Formula  Symmetry  Theory  Result
SrMgIn  P4/nmm  DFT (r2SCAN)  (ρλ)_max (worst transport axis) 76.5 ×10⁻¹⁶ Ω m²
NaPbInCl6  P-31c  r2SCAN with spin–orbit coupling  spin splitting ΔE_VB 0.00 meV; linear-in-k valence-band spin-splitting parameter 0.00 eV Å; spin splitting of the conduction band 0.00 meV; CB spin-splitting coefficient α 0.00 eV Å
K2AgTaS4  Fddd  r2SCAN+rVV10 shifted to the HSE06 gap  a-axis refractive index at 589 nm 2.32; n_b(589 nm) 2.24; c-axis refractive index at 589 nm 2.19
hafnium diphosphate  P-1  DFT (r2SCAN)  energy separation ΔE to the next valence band 0.00 eV
Sc6Ir5In  Immm  DFT (r2SCAN)  average atomic basin volume of scandium from Bader analysis 9.9 Å3; average atomic basin volume of iridium from Bader analysis 25.5 Å3; average atomic basin volume of indium from Bader analysis 21.6 Å3
Ca3Ir4Ge13  Pm-3n  DFT (r2SCAN)  DOS at E_F with SOC 0.35 per eV per atom
K3NaCu2H6  P-3m1  r2SCAN with spin–orbit coupling  spin splitting ΔE_VB 0.00 meV; linear-in-k valence-band spin-splitting parameter 0.00 eV Å; spin splitting of the conduction band 0.00 meV; CB spin-splitting coefficient α 0.00 eV Å
Ca(SH)Br  P63mc  r2SCAN+rVV10 shifted to the HSE06 gap  refractive index in the long-wavelength limit 1.80; high-frequency dielectric constant 3.24; refractive index n (λ = 589 nm) 1.84; Δn (long-wavelength limit) 0.017; Δn(589 nm) 0.022; Abbe number (ν_d) 31
V2IrPd  P4/mmm  DFT (r2SCAN)  maximum spin moment within an atomic sphere 0.84 μ_B
C10H14MnO9  P-1  r2SCAN+rVV10 shifted to the HSE06 gap  refractive index in the long-wavelength limit 1.66; high-frequency dielectric constant 2.76; refractive index n (λ = 589 nm) 1.68; Δn (long-wavelength limit) 0.248; Δn(589 nm) 0.264; Abbe number (ν_d) 41
PbCrSeO6  C2  DFT (r2SCAN)  average atomic basin volume of lead from Bader analysis 21.6 Å3; average atomic basin volume of chromium from Bader analysis 6.9 Å3; average atomic basin volume of selenium from Bader analysis 6.5 Å3; average atomic basin volume of oxygen from Bader analysis 13.4 Å3
BaPt3P  P4/nmm  DFT (r2SCAN)  average atomic basin volume of barium from Bader analysis 21.4 Å3; average atomic basin volume of platinum from Bader analysis 20.7 Å3; average atomic basin volume of phosphorus from Bader analysis 14.1 Å3
AsTe3  Cmmm  r2SCAN+rVV10  CIE L* 98; a* 0.00; CIE b* 1; C* (CIELAB color) 1
NiZr2Te4  Cm  r2SCAN+rVV10  DOS at E_F with SOC 0.14 per eV per atom
La3RhIrPdSn3  P-6  DFT (r2SCAN)  La-site V_zz 7.81 ×10²¹ V/m²; asymmetry parameter of the electric field gradient at La 0.97; unsigned quadrupole coupling constant (QCC) of La 38.9 MHz; frequency of the uppermost La NQR line 7.50 MHz; Rh-site V_zz 1.16 ×10²¹ V/m²; asymmetry parameter of the electric field gradient at Rh 0.00
CuInZrS3  P21/m  DFT (r2SCAN)  energy separation ΔE to the next valence band 0.07 eV
Y3ScC2S2  P3m1  DFT (r2SCAN)  in-plane electron effective mass m*_ab 0.23 m0; electron mass parallel to the c-axis 0.70 m0
LuNiGa4  Cmcm  DFT (r2SCAN)  real part of the dielectric function at 633 nm -2.9; imaginary part of the dielectric function at 633 nm 29
La4GaBiO  Cmcm  r2SCAN+rVV10  (ρλ)_max (worst transport axis) 49.2 ×10⁻¹⁶ Ω m²; spin polarisation of the current 18 %
Ba3CeCrS6  R-3c  r2SCAN+rVV10  unsigned quadrupole coupling constant (QCC) of Cr 2.08 MHz; frequency of the uppermost Cr NQR line 1.04 MHz; S-site V_zz 5.43 ×10²¹ V/m²; asymmetry parameter of the electric field gradient at S 0.22; unsigned quadrupole coupling constant (QCC) of S 9.11 MHz; frequency of the uppermost S NQR line 4.59 MHz
Ir2Al5  Cccm  DFT (r2SCAN)  ε_2^inter(3 eV) 15; ε_2^inter(5 eV) 11
La2MnNi9  Cmmm  r2SCAN with spin–orbit coupling  magnetocrystalline anisotropy K 0.20 MJ/m³; magnetocrystalline energy 0.070 meV per magnetic atom; μ₀H_a 1.1 T; magnetic hardness parameter √(K/(μ₀M_s²)) 1.12; theoretical limit of the magnetic energy product (BH)_max 39 kJ/m³; spin contribution to the magnetization 0.44 T
ZrCu2  P6/mmm  DFT (r2SCAN)  unscreened Drude plasma frequency ħω_p 4.40 eV; minimum Drude plasma frequency over polarization directions 4.19 eV; lowest bulk plasmon energy 14.03 eV; Q_LSP (−ε′/ε″) at 633 nm 0.60; solar absorptivity of the opaque material 36 %; T_vis of a 10 nm film 22 %
CaLa2SnO6  R-3  DFT (r2SCAN)  r2SCAN band gap without spin-orbit coupling 4.81 eV